At the PBE level, Zr4Os3Cl2 [P-4m2] shows a magnetic moment per atom of 0.00 μB per atom.